Relaxed structures from a DFT study of the Pd vacancy on Si-terminated MnP-type PdSi(011)

They can include metastable forms and reference structures, such as a clean host or a free molecule. Learned potentials proposed many of the starting structures, and made any amorphous part.

A slab (Pd95Si112), relaxed in r2SCAN with the first 80 atoms held:
207
Lattice="11.1664 -14.0693 0 11.1664 14.0693 0 0 0 24" pbc="T T F"
Si 12.149 -9.402 6.5
Si 7.393 -5.885 6.5
Si 12.976 -5.885 6.5
Si 6.565 -2.368 6.5
Si 12.149 -2.368 6.5
Si 17.732 -2.368 6.5
Si 1.809 1.149 6.5
Si 7.393 1.149 6.5
Si 12.976 1.15 6.5
Si 18.559 1.15 6.5
Si 6.566 4.667 6.5
Si 12.149 4.667 6.5
Si 17.732 4.667 6.5
Si 7.393 8.184 6.5
Si 12.976 8.184 6.5
Si 12.149 11.701 6.5
Si 9.357 -11.302 7.569
Si 10.184 -7.784 7.569
Si 15.767 -7.784 7.569
Si 3.774 -4.267 7.569
Si 9.357 -4.267 7.569
Si 14.94 -4.267 7.569
Si 4.601 -0.75 7.569
Si 10.184 -0.75 7.569
Si 15.767 -0.75 7.569
Si 21.351 -0.75 7.569
Si 3.774 2.768 7.569
Si 9.357 2.768 7.569
Si 14.94 2.768 7.569
Si 10.184 6.285 7.569
Si 15.767 6.285 7.569
Si 9.357 9.802 7.569
Pd 11.183 -12.709 8.361
Pd 8.358 -9.191 8.361
Pd 13.942 -9.191 8.361
Pd 5.6 -5.674 8.361
Pd 11.183 -5.674 8.361
Pd 16.766 -5.674 8.361
Pd 2.775 -2.157 8.361
Pd 8.358 -2.157 8.361
Pd 13.942 -2.157 8.361
Pd 19.525 -2.157 8.361
Pd 5.6 1.361 8.361
Pd 11.183 1.361 8.361
Pd 16.766 1.361 8.361
Pd 8.358 4.878 8.361
Pd 13.941 4.878 8.361
Pd 11.183 8.395 8.361
Pd 11.15 -9.821 8.715
Pd 8.391 -6.303 8.715
Pd 13.975 -6.303 8.715
Pd 5.567 -2.786 8.715
Pd 11.15 -2.786 8.715
Pd 16.733 -2.786 8.715
Pd 2.808 0.731 8.715
Pd 8.391 0.731 8.715
Pd 13.974 0.731 8.715
Pd 19.558 0.731 8.715
Pd 5.567 4.248 8.715
Pd 11.15 4.248 8.715
Pd 16.733 4.248 8.715
Pd 8.391 7.766 8.715
Pd 13.974 7.766 8.715
Pd 11.15 11.283 8.715
Si 12.976 -11.228 9.507
Si 6.566 -7.71 9.507
Si 12.149 -7.71 9.507
Si 7.393 -4.193 9.507
Si 12.976 -4.193 9.507
Si 18.559 -4.193 9.507
Si 0.982 -0.676 9.507
Si 6.565 -0.676 9.507
Si 12.149 -0.676 9.507
Si 17.732 -0.676 9.507
Si 7.393 2.841 9.507
Si 12.976 2.841 9.507
Si 18.559 2.841 9.507
Si 6.566 6.359 9.507
Si 12.149 6.359 9.507
Si 12.976 9.876 9.507
Si 9.362 -9.731 10.589
Si 10.181 -6.223 10.581
Si 15.762 -6.217 10.585
Si 3.756 -2.696 10.608
Si 9.366 -2.698 10.577
Si 14.937 -2.696 10.579
Si 4.592 0.828 10.584
Si 10.188 0.827 10.577
Si 15.762 0.825 10.58
Si 21.357 0.829 10.578
Si 3.774 4.34 10.588
Si 9.357 4.348 10.582
Si 14.943 4.341 10.581
Si 10.188 7.875 10.593
Si 15.765 7.871 10.589
Si 9.388 11.362 10.588
Pd 19.493 -0.606 11.291
Pd 11.19 -11.164 11.396
Pd 8.339 -7.637 11.389
Pd 13.923 -7.641 11.386
Pd 5.627 -4.102 11.356
Pd 11.2 -4.124 11.366
Pd 16.775 -4.12 11.36
Pd 2.757 -0.597 11.351
Pd 8.36 -0.592 11.358
Pd 13.925 -0.599 11.374
Pd 5.607 2.919 11.386
Pd 11.194 2.918 11.368
Pd 16.777 2.919 11.376
Pd 13.928 6.439 11.364
Pd 8.354 6.451 11.389
Pd 11.217 9.958 11.414
Pd 11.13 -8.267 11.716
Pd 8.416 -4.751 11.689
Pd 13.986 -4.746 11.699
Pd 5.554 -1.223 11.672
Pd 11.139 -1.226 11.697
Pd 16.699 -1.224 11.701
Pd 2.816 2.29 11.696
Pd 8.407 2.301 11.698
Pd 13.987 2.295 11.701
Pd 19.57 2.283 11.703
Pd 5.554 5.812 11.701
Pd 11.13 5.798 11.69
Pd 16.712 5.815 11.696
Pd 13.997 9.331 11.716
Pd 8.424 9.361 11.719
Pd 11.135 12.84 11.687
Si 7.407 -2.621 12.445
Si 12.956 -9.678 12.492
Si 12.16 -6.153 12.484
Si 6.559 -6.133 12.479
Si 12.96 -2.637 12.475
Si 18.517 -2.633 12.485
Si 1.002 0.861 12.528
Si 6.587 0.876 12.462
Si 12.159 0.889 12.477
Si 17.744 0.88 12.475
Si 7.382 4.409 12.481
Si 12.959 4.402 12.478
Si 18.538 4.401 12.474
Si 6.595 7.931 12.471
Si 12.159 7.905 12.459
Si 12.979 11.456 12.533
Si 20.472 -1.187 13.507
Si 10.166 -11.803 13.683
Si 9.369 -8.268 13.685
Si 14.956 -8.255 13.674
Si 4.537 -4.697 13.658
Si 10.18 -4.745 13.654
Si 15.759 -4.729 13.651
Si 3.784 -1.276 13.698
Si 9.372 -1.212 13.652
Si 14.944 -1.213 13.66
Si 4.587 2.29 13.672
Si 10.172 2.313 13.656
Si 15.741 2.319 13.661
Si 9.376 5.849 13.677
Si 14.936 5.846 13.667
Si 10.25 9.434 13.746
Pd 5.687 -2.639 14.202
Pd 2.769 0.857 14.246
Pd 11.229 -9.705 14.322
Pd 8.304 -6.152 14.279
Pd 13.897 -6.15 14.29
Pd 11.232 -2.632 14.289
Pd 16.816 -2.627 14.304
Pd 8.314 0.89 14.279
Pd 13.884 0.897 14.294
Pd 19.445 0.882 14.324
Pd 5.655 4.403 14.296
Pd 11.227 4.415 14.311
Pd 16.803 4.418 14.285
Pd 8.328 7.969 14.295
Pd 13.848 7.979 14.285
Pd 8.358 -10.383 14.533
Pd 11.174 -6.872 14.544
Pd 5.576 -6.838 14.541
Pd 16.769 -6.841 14.528
Pd 8.388 -3.333 14.515
Pd 13.954 -3.337 14.537
Pd 22.225 0.085 14.523
Pd 5.609 0.163 14.516
Pd 11.168 0.184 14.539
Pd 16.729 0.197 14.538
Pd 8.371 3.713 14.546
Pd 11.141 7.251 14.516
Pd 13.954 -10.377 14.552
Pd 19.564 -3.287 14.589
Pd 13.94 3.716 14.552
Pd 1.773 -1.963 14.805
Si 12.387 9.824 14.837
Si 12.163 -11.929 15.24
Si 13.008 -8.265 15.324
Si 7.412 -8.248 15.322
Si 6.499 -4.7 15.276
Si 12.115 -4.741 15.325
Si 17.697 -4.72 15.342
Si 7.437 -1.224 15.337
Si 13.007 -1.217 15.329
Si 18.577 -1.186 15.334
Si 6.527 2.284 15.318
Si 12.105 2.304 15.332
Si 17.668 2.322 15.344
Si 7.441 5.846 15.323
Si 12.986 5.874 15.271
Si 10.591 11.659 15.312

A slab (Pd95Si112), relaxed in r2SCAN with the first 80 atoms held:
207
Lattice="11.1664 -14.0693 0 11.1664 14.0693 0 0 0 24" pbc="T T F"
Si 12.149 -9.402 6.5
Si 7.393 -5.885 6.5
Si 12.976 -5.885 6.5
Si 6.565 -2.368 6.5
Si 12.149 -2.368 6.5
Si 17.732 -2.368 6.5
Si 1.809 1.149 6.5
Si 7.393 1.149 6.5
Si 12.976 1.15 6.5
Si 18.559 1.15 6.5
Si 6.566 4.667 6.5
Si 12.149 4.667 6.5
Si 17.732 4.667 6.5
Si 7.393 8.184 6.5
Si 12.976 8.184 6.5
Si 12.149 11.701 6.5
Si 9.357 -11.302 7.569
Si 10.184 -7.784 7.569
Si 15.767 -7.784 7.569
Si 3.774 -4.267 7.569
Si 9.357 -4.267 7.569
Si 14.94 -4.267 7.569
Si 4.601 -0.75 7.569
Si 10.184 -0.75 7.569
Si 15.767 -0.75 7.569
Si 21.351 -0.75 7.569
Si 3.774 2.768 7.569
Si 9.357 2.768 7.569
Si 14.94 2.768 7.569
Si 10.184 6.285 7.569
Si 15.767 6.285 7.569
Si 9.357 9.802 7.569
Pd 11.183 -12.709 8.361
Pd 8.358 -9.191 8.361
Pd 13.942 -9.191 8.361
Pd 5.6 -5.674 8.361
Pd 11.183 -5.674 8.361
Pd 16.766 -5.674 8.361
Pd 2.775 -2.157 8.361
Pd 8.358 -2.157 8.361
Pd 13.942 -2.157 8.361
Pd 19.525 -2.157 8.361
Pd 5.6 1.361 8.361
Pd 11.183 1.361 8.361
Pd 16.766 1.361 8.361
Pd 8.358 4.878 8.361
Pd 13.941 4.878 8.361
Pd 11.183 8.395 8.361
Pd 11.15 -9.821 8.715
Pd 8.391 -6.303 8.715
Pd 13.975 -6.303 8.715
Pd 5.567 -2.786 8.715
Pd 11.15 -2.786 8.715
Pd 16.733 -2.786 8.715
Pd 2.808 0.731 8.715
Pd 8.391 0.731 8.715
Pd 13.974 0.731 8.715
Pd 19.558 0.731 8.715
Pd 5.567 4.248 8.715
Pd 11.15 4.248 8.715
Pd 16.733 4.248 8.715
Pd 8.391 7.766 8.715
Pd 13.974 7.766 8.715
Pd 11.15 11.283 8.715
Si 12.976 -11.228 9.507
Si 6.566 -7.71 9.507
Si 12.149 -7.71 9.507
Si 7.393 -4.193 9.507
Si 12.976 -4.193 9.507
Si 18.559 -4.193 9.507
Si 0.982 -0.676 9.507
Si 6.565 -0.676 9.507
Si 12.149 -0.676 9.507
Si 17.732 -0.676 9.507
Si 7.393 2.841 9.507
Si 12.976 2.841 9.507
Si 18.559 2.841 9.507
Si 6.566 6.359 9.507
Si 12.149 6.359 9.507
Si 12.976 9.876 9.507
Si 9.355 -9.73 10.588
Si 10.183 -6.211 10.582
Si 15.754 -6.232 10.583
Si 3.756 -2.672 10.612
Si 9.369 -2.695 10.58
Si 14.931 -2.701 10.579
Si 4.571 0.809 10.591
Si 10.195 0.832 10.577
Si 15.759 0.829 10.58
Si 21.337 0.832 10.578
Si 3.754 4.326 10.59
Si 9.37 4.356 10.578
Si 14.945 4.357 10.579
Si 10.181 7.861 10.582
Si 15.76 7.885 10.587
Si 9.358 11.353 10.567
Pd 19.484 -0.617 11.296
Pd 5.623 2.907 11.289
Pd 11.199 -11.135 11.352
Pd 13.93 -7.653 11.406
Pd 8.35 -7.633 11.38
Pd 5.612 -4.097 11.387
Pd 11.202 -4.118 11.371
Pd 16.76 -4.133 11.362
Pd 2.745 -0.593 11.398
Pd 8.36 -0.595 11.351
Pd 13.922 -0.597 11.368
Pd 11.21 2.931 11.372
Pd 16.774 2.927 11.365
Pd 8.348 6.443 11.381
Pd 13.934 6.452 11.375
Pd 11.194 9.952 11.377
Pd 11.142 -8.253 11.69
Pd 13.987 -4.752 11.715
Pd 8.413 -4.739 11.698
Pd 5.547 -1.203 11.723
Pd 11.141 -1.217 11.701
Pd 16.689 -1.225 11.692
Pd 8.439 2.31 11.693
Pd 13.992 2.305 11.7
Pd 19.574 2.287 11.719
Pd 5.553 5.793 11.705
Pd 11.139 5.823 11.705
Pd 16.718 5.83 11.7
Pd 8.394 9.329 11.7
Pd 13.993 9.35 11.723
Pd 11.1 12.844 11.683
Pd 2.792 2.27 11.753
Si 12.945 -9.694 12.524
Si 12.161 -6.154 12.492
Si 6.584 -6.136 12.483
Si 18.482 -2.653 12.467
Si 7.398 -2.62 12.474
Si 12.959 -2.633 12.479
Si 6.634 0.89 12.463
Si 12.17 0.895 12.477
Si 17.741 0.884 12.467
Si 7.387 4.404 12.483
Si 12.97 4.42 12.483
Si 18.535 4.4 12.467
Si 6.569 7.912 12.482
Si 12.175 7.927 12.484
Si 12.917 11.447 12.523
Si 0.855 0.931 12.554
Si 20.393 -1.268 13.525
Si 4.728 2.387 13.524
Si 10.222 -11.765 13.707
Si 14.978 -8.261 13.683
Si 9.361 -8.239 13.672
Si 4.616 -4.698 13.688
Si 10.179 -4.718 13.663
Si 15.742 -4.748 13.672
Si 3.912 -1.17 13.711
Si 9.377 -1.19 13.65
Si 14.938 -1.201 13.658
Si 10.198 2.337 13.657
Si 15.758 2.318 13.655
Si 14.956 5.849 13.668
Si 9.392 5.867 13.667
Si 10.138 9.355 13.65
Pd 11.187 -9.649 14.248
Pd 1.694 -0.547 14.195
Pd 13.886 -6.179 14.323
Pd 8.313 -6.13 14.303
Pd 5.723 -2.586 14.321
Pd 11.236 -2.609 14.295
Pd 16.774 -2.628 14.297
Pd 8.34 0.92 14.294
Pd 13.893 0.909 14.296
Pd 19.476 0.864 14.316
Pd 11.25 4.449 14.309
Pd 16.817 4.419 14.281
Pd 8.299 7.951 14.296
Pd 13.902 7.959 14.323
Pd 11.092 11.449 14.268
Pd 5.707 4.442 14.351
Pd 8.355 -10.379 14.519
Pd 14.055 -10.42 14.507
Pd 2.864 -3.28 14.484
Pd 8.399 -3.304 14.543
Pd 13.946 -3.34 14.538
Pd 11.176 0.208 14.542
Pd 16.753 0.188 14.53
Pd 8.416 3.746 14.547
Pd 13.962 3.723 14.546
Pd 5.599 -6.831 14.552
Pd 11.162 -6.832 14.556
Pd 16.761 -6.843 14.559
Pd 19.475 -3.316 14.553
Pd 5.632 0.265 14.571
Pd 11.186 7.281 14.562
Si 21.853 0.186 14.897
Si 3.176 1.175 14.901
Si 12.957 -8.38 15.228
Si 12.158 9.475 15.231
Si 7.437 -8.256 15.332
Si 6.553 -4.706 15.341
Si 12.112 -4.724 15.335
Si 13.009 -1.206 15.33
Si 12.122 2.329 15.339
Si 17.68 2.304 15.348
Si 13.024 5.853 15.338
Si 17.659 -4.723 15.37
Si 7.478 -1.167 15.382
Si 18.541 -1.234 15.397
Si 6.583 2.354 15.362
Si 7.47 5.866 15.367

A slab (Pd95Si112), relaxed in r2SCAN with the first 80 atoms held:
207
Lattice="11.1664 -14.0693 0 11.1664 14.0693 0 0 0 24" pbc="T T F"
Si 12.149 -9.402 6.5
Si 7.393 -5.885 6.5
Si 12.976 -5.885 6.5
Si 6.565 -2.368 6.5
Si 12.149 -2.368 6.5
Si 17.732 -2.368 6.5
Si 1.809 1.149 6.5
Si 7.393 1.149 6.5
Si 12.976 1.15 6.5
Si 18.559 1.15 6.5
Si 6.566 4.667 6.5
Si 12.149 4.667 6.5
Si 17.732 4.667 6.5
Si 7.393 8.184 6.5
Si 12.976 8.184 6.5
Si 12.149 11.701 6.5
Si 9.357 -11.302 7.569
Si 10.184 -7.784 7.569
Si 15.767 -7.784 7.569
Si 3.774 -4.267 7.569
Si 9.357 -4.267 7.569
Si 14.94 -4.267 7.569
Si 4.601 -0.75 7.569
Si 10.184 -0.75 7.569
Si 15.767 -0.75 7.569
Si 21.351 -0.75 7.569
Si 3.774 2.768 7.569
Si 9.357 2.768 7.569
Si 14.94 2.768 7.569
Si 10.184 6.285 7.569
Si 15.767 6.285 7.569
Si 9.357 9.802 7.569
Pd 11.183 -12.709 8.361
Pd 8.358 -9.191 8.361
Pd 13.942 -9.191 8.361
Pd 5.6 -5.674 8.361
Pd 11.183 -5.674 8.361
Pd 16.766 -5.674 8.361
Pd 2.775 -2.157 8.361
Pd 8.358 -2.157 8.361
Pd 13.942 -2.157 8.361
Pd 19.525 -2.157 8.361
Pd 5.6 1.361 8.361
Pd 11.183 1.361 8.361
Pd 16.766 1.361 8.361
Pd 8.358 4.878 8.361
Pd 13.941 4.878 8.361
Pd 11.183 8.395 8.361
Pd 11.15 -9.821 8.715
Pd 8.391 -6.303 8.715
Pd 13.975 -6.303 8.715
Pd 5.567 -2.786 8.715
Pd 11.15 -2.786 8.715
Pd 16.733 -2.786 8.715
Pd 2.808 0.731 8.715
Pd 8.391 0.731 8.715
Pd 13.974 0.731 8.715
Pd 19.558 0.731 8.715
Pd 5.567 4.248 8.715
Pd 11.15 4.248 8.715
Pd 16.733 4.248 8.715
Pd 8.391 7.766 8.715
Pd 13.974 7.766 8.715
Pd 11.15 11.283 8.715
Si 12.976 -11.228 9.507
Si 6.566 -7.71 9.507
Si 12.149 -7.71 9.507
Si 7.393 -4.193 9.507
Si 12.976 -4.193 9.507
Si 18.559 -4.193 9.507
Si 0.982 -0.676 9.507
Si 6.565 -0.676 9.507
Si 12.149 -0.676 9.507
Si 17.732 -0.676 9.507
Si 7.393 2.841 9.507
Si 12.976 2.841 9.507
Si 18.559 2.841 9.507
Si 6.566 6.359 9.507
Si 12.149 6.359 9.507
Si 12.976 9.876 9.507
Si 9.347 -9.728 10.587
Si 10.176 -6.205 10.581
Si 15.76 -6.218 10.577
Si 3.75 -2.669 10.621
Si 9.364 -2.694 10.581
Si 14.936 -2.693 10.58
Si 4.594 0.831 10.609
Si 10.195 0.83 10.579
Si 15.765 0.828 10.584
Si 21.365 0.823 10.603
Si 9.367 4.349 10.581
Si 3.783 4.354 10.576
Si 14.948 4.35 10.579
Si 10.18 7.848 10.58
Si 15.755 7.883 10.588
Si 9.358 11.361 10.575
Pd 11.193 -11.133 11.343
Pd 19.493 -0.607 11.314
Pd 8.342 -7.628 11.38
Pd 13.922 -7.625 11.373
Pd 5.603 -4.102 11.394
Pd 11.197 -4.119 11.373
Pd 16.768 -4.124 11.356
Pd 2.762 -0.572 11.422
Pd 8.36 -0.592 11.357
Pd 13.925 -0.595 11.372
Pd 5.636 2.93 11.376
Pd 11.21 2.928 11.373
Pd 16.783 2.926 11.371
Pd 8.345 6.436 11.385
Pd 13.93 6.444 11.373
Pd 11.193 9.941 11.363
Pd 11.128 -8.256 11.689
Pd 8.404 -4.735 11.699
Pd 13.988 -4.742 11.705
Pd 5.551 -1.221 11.693
Pd 11.143 -1.222 11.698
Pd 16.704 -1.227 11.699
Pd 2.848 2.319 11.691
Pd 8.435 2.298 11.688
Pd 13.994 2.3 11.696
Pd 19.581 2.277 11.711
Pd 5.549 5.811 11.7
Pd 11.137 5.816 11.708
Pd 16.715 5.824 11.702
Pd 8.399 9.323 11.703
Pd 13.984 9.348 11.728
Pd 11.09 12.824 11.685
Si 6.607 0.892 12.443
Si 12.964 -9.65 12.466
Si 12.16 -6.153 12.486
Si 6.573 -6.136 12.48
Si 18.501 -2.652 12.466
Si 7.388 -2.615 12.479
Si 12.967 -2.631 12.477
Si 12.173 0.892 12.475
Si 17.751 0.882 12.47
Si 0.988 0.951 12.454
Si 7.382 4.4 12.479
Si 12.969 4.412 12.484
Si 18.541 4.401 12.466
Si 6.566 7.92 12.479
Si 12.166 7.922 12.485
Si 12.895 11.438 12.539
Si 20.466 -1.267 13.538
Si 9.385 -1.211 13.646
Si 10.138 9.327 13.646
Si 9.366 -8.254 13.667
Si 14.937 -8.287 13.673
Si 4.584 -4.696 13.691
Si 10.181 -4.735 13.656
Si 15.747 -4.748 13.66
Si 14.957 -1.208 13.662
Si 4.53 2.204 13.664
Si 10.196 2.322 13.659
Si 15.769 2.303 13.66
Si 9.379 5.833 13.677
Si 14.952 5.834 13.67
Si 10.231 -11.806 13.754
Si 3.849 -1.088 13.775
Pd 1.56 -0.619 14.122
Pd 11.199 -9.663 14.256
Pd 13.884 -6.167 14.303
Pd 8.311 -6.148 14.29
Pd 5.681 -2.6 14.287
Pd 11.243 -2.627 14.288
Pd 16.791 -2.638 14.3
Pd 8.356 0.894 14.278
Pd 13.906 0.895 14.289
Pd 5.637 4.362 14.263
Pd 11.246 4.427 14.307
Pd 16.826 4.407 14.28
Pd 8.289 7.919 14.29
Pd 13.895 7.946 14.325
Pd 19.545 0.84 14.36
Pd 11.071 11.39 14.367
Pd 13.928 -10.468 14.487
Pd 8.375 -10.394 14.515
Pd 16.739 -6.877 14.535
Pd 5.59 -6.84 14.544
Pd 2.824 -3.275 14.508
Pd 8.394 -3.334 14.536
Pd 13.954 -3.343 14.54
Pd 19.478 -3.34 14.543
Pd 5.673 0.191 14.503
Pd 11.186 0.189 14.537
Pd 16.788 0.179 14.531
Pd 8.379 3.707 14.539
Pd 13.966 3.706 14.541
Pd 11.167 -6.849 14.552
Pd 11.18 7.25 14.56
Si 12.352 -12.304 14.838
Si 7.436 -8.266 15.322
Si 12.98 -8.333 15.252
Si 17.66 -4.751 15.348
Si 6.537 -4.712 15.316
Si 12.117 -4.733 15.334
Si 13.02 -1.215 15.325
Si 21.779 0.059 15.293
Si 6.531 2.297 15.288
Si 12.126 2.311 15.335
Si 17.706 2.295 15.339
Si 7.407 5.806 15.321
Si 13.024 5.83 15.343
Si 12.153 9.422 15.265
Si 18.586 -1.252 15.399
Si 7.487 -1.214 15.351

A slab (Pd95Si112), relaxed in r2SCAN with the first 80 atoms held:
207
Lattice="11.1664 -14.0693 0 11.1664 14.0693 0 0 0 24" pbc="T T F"
Si 12.149 -9.402 6.5
Si 7.393 -5.885 6.5
Si 12.976 -5.885 6.5
Si 6.565 -2.368 6.5
Si 12.149 -2.368 6.5
Si 17.732 -2.368 6.5
Si 1.809 1.149 6.5
Si 7.393 1.149 6.5
Si 12.976 1.15 6.5
Si 18.559 1.15 6.5
Si 6.566 4.667 6.5
Si 12.149 4.667 6.5
Si 17.732 4.667 6.5
Si 7.393 8.184 6.5
Si 12.976 8.184 6.5
Si 12.149 11.701 6.5
Si 9.357 -11.302 7.569
Si 10.184 -7.784 7.569
Si 15.767 -7.784 7.569
Si 3.774 -4.267 7.569
Si 9.357 -4.267 7.569
Si 14.94 -4.267 7.569
Si 4.601 -0.75 7.569
Si 10.184 -0.75 7.569
Si 15.767 -0.75 7.569
Si 21.351 -0.75 7.569
Si 3.774 2.768 7.569
Si 9.357 2.768 7.569
Si 14.94 2.768 7.569
Si 10.184 6.285 7.569
Si 15.767 6.285 7.569
Si 9.357 9.802 7.569
Pd 11.183 -12.709 8.361
Pd 8.358 -9.191 8.361
Pd 13.942 -9.191 8.361
Pd 5.6 -5.674 8.361
Pd 11.183 -5.674 8.361
Pd 16.766 -5.674 8.361
Pd 2.775 -2.157 8.361
Pd 8.358 -2.157 8.361
Pd 13.942 -2.157 8.361
Pd 19.525 -2.157 8.361
Pd 5.6 1.361 8.361
Pd 11.183 1.361 8.361
Pd 16.766 1.361 8.361
Pd 8.358 4.878 8.361
Pd 13.941 4.878 8.361
Pd 11.183 8.395 8.361
Pd 11.15 -9.821 8.715
Pd 8.391 -6.303 8.715
Pd 13.975 -6.303 8.715
Pd 5.567 -2.786 8.715
Pd 11.15 -2.786 8.715
Pd 16.733 -2.786 8.715
Pd 2.808 0.731 8.715
Pd 8.391 0.731 8.715
Pd 13.974 0.731 8.715
Pd 19.558 0.731 8.715
Pd 5.567 4.248 8.715
Pd 11.15 4.248 8.715
Pd 16.733 4.248 8.715
Pd 8.391 7.766 8.715
Pd 13.974 7.766 8.715
Pd 11.15 11.283 8.715
Si 12.976 -11.228 9.507
Si 6.566 -7.71 9.507
Si 12.149 -7.71 9.507
Si 7.393 -4.193 9.507
Si 12.976 -4.193 9.507
Si 18.559 -4.193 9.507
Si 0.982 -0.676 9.507
Si 6.565 -0.676 9.507
Si 12.149 -0.676 9.507
Si 17.732 -0.676 9.507
Si 7.393 2.841 9.507
Si 12.976 2.841 9.507
Si 18.559 2.841 9.507
Si 6.566 6.359 9.507
Si 12.149 6.359 9.507
Si 12.976 9.876 9.507
Si 9.352 -9.722 10.586
Si 10.176 -6.195 10.582
Si 15.753 -6.23 10.582
Si 3.765 -2.676 10.598
Si 9.364 -2.687 10.584
Si 14.939 -2.698 10.581
Si 4.595 0.828 10.576
Si 10.192 0.833 10.58
Si 15.765 0.825 10.581
Si 21.331 0.838 10.564
Si 3.757 4.317 10.595
Si 9.365 4.356 10.583
Si 14.945 4.352 10.583
Si 10.178 7.86 10.587
Si 15.762 7.883 10.589
Si 9.356 11.347 10.558
Pd 16.77 -4.129 11.346
Pd 19.484 -0.595 11.312
Pd 11.2 -11.133 11.363
Pd 13.928 -7.656 11.402
Pd 8.346 -7.624 11.38
Pd 5.608 -4.093 11.39
Pd 11.201 -4.111 11.381
Pd 2.76 -0.589 11.386
Pd 8.357 -0.588 11.367
Pd 13.928 -0.598 11.365
Pd 5.615 2.918 11.36
Pd 11.205 2.93 11.372
Pd 16.773 2.917 11.374
Pd 8.349 6.445 11.392
Pd 13.933 6.452 11.369
Pd 11.2 9.937 11.378
Pd 11.134 -8.24 11.676
Pd 8.404 -4.724 11.702
Pd 13.993 -4.748 11.716
Pd 5.543 -1.196 11.689
Pd 11.143 -1.219 11.698
Pd 16.698 -1.226 11.706
Pd 8.414 2.307 11.694
Pd 13.995 2.3 11.697
Pd 19.57 2.297 11.706
Pd 5.552 5.802 11.705
Pd 11.142 5.822 11.71
Pd 16.717 5.822 11.697
Pd 8.404 9.34 11.717
Pd 13.988 9.364 11.716
Pd 11.122 12.799 11.671
Pd 2.826 2.25 11.772
Si 0.897 0.87 12.363
Si 12.935 -9.681 12.508
Si 6.58 -6.138 12.478
Si 12.165 -6.149 12.488
Si 7.368 -2.604 12.475
Si 12.969 -2.63 12.482
Si 18.497 -2.64 12.481
Si 6.599 0.884 12.459
Si 12.174 0.893 12.469
Si 17.747 0.888 12.498
Si 7.383 4.406 12.488
Si 12.974 4.414 12.48
Si 18.535 4.403 12.471
Si 6.567 7.921 12.475
Si 12.185 7.925 12.488
Si 12.957 11.495 12.553
Si 20.508 -1.2 13.458
Si 4.635 2.302 13.637
Si 10.232 -11.722 13.722
Si 14.958 -8.283 13.688
Si 9.354 -8.21 13.669
Si 4.59 -4.695 13.673
Si 10.174 -4.708 13.671
Si 15.773 -4.727 13.673
Si 9.38 -1.199 13.655
Si 14.977 -1.209 13.654
Si 10.197 2.326 13.655
Si 15.774 2.3 13.676
Si 9.389 5.838 13.68
Si 14.956 5.833 13.67
Si 10.185 9.341 13.663
Si 3.666 -1.073 13.793
Pd 11.187 -9.61 14.226
Pd 13.901 -6.175 14.311
Pd 8.3 -6.116 14.3
Pd 5.638 -2.568 14.275
Pd 11.244 -2.609 14.29
Pd 8.351 0.905 14.284
Pd 13.906 0.892 14.289
Pd 19.515 0.911 14.265
Si 2.469 1.006 14.298
Pd 5.667 4.406 14.31
Pd 11.25 4.426 14.305
Pd 16.823 4.414 14.289
Pd 8.319 7.928 14.28
Pd 13.909 7.944 14.317
Pd 11.158 11.454 14.319
Pd 16.825 -2.622 14.362
Pd 11.163 -13.779 14.481
Pd 13.972 -10.486 14.487
Pd 8.37 -10.347 14.526
Pd 5.591 -6.831 14.544
Pd 16.764 -6.848 14.546
Pd 2.852 -3.276 14.498
Pd 8.367 -3.307 14.529
Pd 13.97 -3.335 14.54
Pd 19.535 -3.334 14.521
Pd 5.631 0.207 14.503
Pd 11.19 0.2 14.533
Pd 8.388 3.713 14.544
Pd 13.965 3.704 14.541
Pd 11.168 -6.81 14.555
Pd 16.772 0.191 14.582
Pd 11.195 7.249 14.561
Si 12.966 -8.373 15.238
Si 12.187 9.441 15.243
Si 7.427 -8.236 15.341
Si 6.509 -4.683 15.309
Si 12.134 -4.717 15.323
Si 17.721 -4.721 15.344
Si 7.442 -1.192 15.335
Si 13.031 -1.207 15.321
Si 12.13 2.313 15.335
Si 17.738 2.302 15.328
Si 7.44 5.829 15.341
Si 13.032 5.83 15.344
Si 18.604 -1.188 15.412
Si 6.558 2.299 15.359
Si 20.91 -1.141 15.919
